{"formula": "6-layer WS2 with AbA BcB CaC AbA BcB AbA stacking", "case": "stacking order: bottom → top, anions: uppercase", "xc": "HSE06 on r2SCAN+rVV10 geometries", "remark": "not checked against measurements", "proportion of the valence-band-edge state localised in layer 6 from the bottom [%]": 8, "vacuum-aligned CBM at K (top-side vacuum reference) [eV]": -3.946, "share of the CBM partial charge density in layer 1 from the bottom [%]": 100, "share of the CBM partial charge density in layer 2 from the bottom [%]": 0.00, "share of the CBM partial charge density in layer 3 from the bottom [%]": 0.00, "share of the CBM partial charge density in layer 4 from the bottom [%]": 0.00}